Formula  Case  Theory  Remark  Result
zinc-blende InP  chlorine hopping between interstitial positions, +1 charge state  HSE06 hybrid DFT  not checked against measurements  3D migration barrier 1.27 eV
antifluorite K2S  vacancy-mediated potassium self-diffusion, -1 charge state  RPA+ on r2SCAN's orbitals  not checked against measurements  E_mig for a single NN jump of 3.70 Å 0.30 eV